According to HISS, interstitial C near the interface of nitrided SiO2 on 4H-SiC(11-20) (0.9 Å into the 4H-SiC from interface 2, bonded to 1 O at charge +2, bonded to 1 N + 3 Si at charge -2) (remark: one site in one model; the same calculation in HSE06 missed its lab check) has a (+1/0) charge transition level above the VBM of 4H-SiC of 1.26 eV and a (0/-1) charge transition level above the VBM of 4H-SiC of 3.18 eV.